{"formula": "K3N6Pa2U", "sg": "C2/m", "xc": "r2SCAN", "net moment [μB/atom]": 0.00}
{"formula": "Cr3In2O8", "sg": "C2/m", "xc": "HSE06", "sizes of the largest moments within atomic spheres (Cr) [μB]": 2.44, "sizes of the largest moments within atomic spheres (O) [μB]": 0.12}
{"formula": "Ca3Cl12Cs4Pu", "sg": "Im-3m", "xc": "r²SCAN+U", "electrons per atom (filled shells, Cl 3p)": 5.7, "band centre from the valence band top (filled shells, Cl 3p) [eV]": -5.79}
{"formula": "Ba2CaSr6", "sg": "C2/m", "xc": "r2SCAN", "mean Bader basin volume (Ba) [Å³]": 54.3, "mean Bader basin volume (Sr) [Å³]": 52.9, "mean Bader basin volume (Ca) [Å³]": 82.1}
{"formula": "Hf6NNi2", "sg": "C2/m", "xc": "r2SCAN", "interband ε2 (3 eV)": 12, "interband ε2 (5 eV)": 8.1}
{"formula": "AsK3Se3", "sg": "P213", "xc": "r²SCAN+rVV10 shifted to the HSE06 gap", "refractive index at long wavelengths": 2.09, "electronic permittivity": 4.36, "refractive index at 589 nm": 2.22, "Abbe number": 9.2, "onset of direct absorption at 1 per μm [eV]": 3.01, "calculated onset above band gap [eV]": 0.01}
{"formula": "BiMgSe2I", "sg": "C2/m", "xc": "r²SCAN+rVV10", "electron mass (along b) [m_e]": 0.17, "electron mass (at 9° from the normal to the ab plane) [m_e]": 0.61, "electron mass (at 9° from a) [m_e]": 1.7}
{"formula": "BaScSe3", "sg": "C2/m", "xc": "r²SCAN+rVV10", "electron density of states mass [m_e]": 1.5, "effective density of conduction states at 300 K [per cm³]": 4.6e+19, "distance to the next conduction band [eV]": 0.05, "hole mass [m_e]": 1.1, "hole density of states mass [m_e]": 2.4, "effective density of valence states at 300 K [per cm³]": 9.2e+19}
{"formula": "CsSmTe3Zn", "sg": "Cmcm", "xc": "r²SCAN+rVV10", "remark": "4f levels left out", "gap slope with pressure [meV/GPa]": -108, "calculated gap slope with log volume [eV]": 2.26, "calculated least direct gap slope with log volume [eV]": 1.11, "hydrostatic bulk modulus [GPa]": 20.8}
{"formula": "Br6MnRb4", "sg": "R-3c", "xc": "r²SCAN+U+rVV10", "Curie Weiss temperature [K]": -1.8}
{"formula": "AgBa3O6Sb", "sg": "R-3c", "xc": "r2SCAN", "electrons per atom (filled shells, Sb 5p)": 1.1, "band centre from the valence band top (filled shells, Sb 5p) [eV]": -4.30, "electrons per atom (filled shells, O 2p)": 5.2, "band centre from the valence band top (filled shells, O 2p) [eV]": -2.14}
{"formula": "Br6InPuSn", "sg": "P-31c", "xc": "r²SCAN+rVV10", "effective density of valence states at 300 K [per cm³]": 1.2e+19, "distance to the next valence band of its spin [eV]": 0.08, "distance to the valence top of the other spin [eV]": 0.28}
{"formula": "Ca7Mn5O24SrTi3", "sg": "Cm", "xc": "r²SCAN+U", "electrons per atom (filled shells, Mn 3d)": 4.8, "band centre from the valence band top (filled shells, Mn 3d) [eV]": -4.05, "electrons per atom (filled shells, Ti 3d)": 1.9, "band centre from the valence band top (filled shells, Ti 3d) [eV]": -3.43, "electrons per atom (filled shells, O 2p)": 5.1, "band centre from the valence band top (filled shells, O 2p) [eV]": -2.36}
{"formula": "Ca2CoGe2", "sg": "C2/m", "xc": "r2SCAN", "calculated band gap [eV]": 0.00}
{"formula": "TiRh4Zn3", "sg": "I4/mmm", "xc": "r2SCAN", "mean interband ε2 from 800 to 2500 nm": 32}
{"formula": "AuKNa2O2", "sg": "Pnnm", "xc": "r2SCAN", "distance to the next valence band [eV]": 0.00}
{"formula": "KLiO3Pb", "sg": "P21/m", "xc": "r2SCAN", "energy of formation [eV/atom]": -1.48}
{"formula": "Co5Mn6Pt", "sg": "Immm", "xc": "r2SCAN", "mean Bader basin volume (Mn) [Å³]": 10.5, "mean Bader basin volume (Co) [Å³]": 12.6, "mean Bader basin volume (Pt) [Å³]": 19.1}
{"formula": "Eu2SI", "sg": "R-3m", "xc": "r²SCAN+rVV10", "states at Fermi level with spin-orbit coupling [per eV per atom]": 0.35}
{"formula": "AlIr2Sc", "sg": "P4/mmm", "xc": "r2SCAN", "states at Fermi level with spin-orbit coupling [per eV per atom]": 0.10, "cohesive energy with spin-orbit coupling [eV/atom]": 6.14}
{"formula": "CuO6SbSc2", "sg": "R3", "xc": "r2SCAN", "field gradient Vzz (Cu) [×10²¹ V/m²]": 11.3, "field gradient's asymmetry (Cu)": 0.00, "quadrupole coupling size (Cu) [MHz]": 60.2, "highest NQR line (Cu) [MHz]": 30.1, "field gradient Vzz (Sb) [×10²¹ V/m²]": 2.48, "field gradient's asymmetry (Sb)": 0.00}
{"formula": "P4Pt2Sr3", "sg": "C2/m", "xc": "r2SCAN", "states at Fermi level with spin-orbit coupling [per eV per atom]": 0.39}
{"formula": "CrRaS3", "sg": "P63/mmc", "xc": "r2SCAN", "field gradient Vzz (Ra) [×10²¹ V/m²]": 17.8, "field gradient's asymmetry (Ra)": 0.00, "field gradient Vzz (Cr) [×10²¹ V/m²]": 1.89, "field gradient's asymmetry (Cr)": 0.00, "quadrupole coupling size (Cr) [MHz]": 6.87, "highest NQR line (Cr) [MHz]": 3.44}
{"formula": "ordered Hg0.25Cd0.75Br2", "sg": "R-3m", "xc": "r²SCAN+rVV10 shifted to the HSE06 gap", "refractive index at long wavelengths": 2.04, "electronic permittivity": 4.17, "refractive index at 589 nm": 2.11, "birefringence at long wavelengths": 0.034, "birefringence at 589 nm": 0.035, "Abbe number": 21}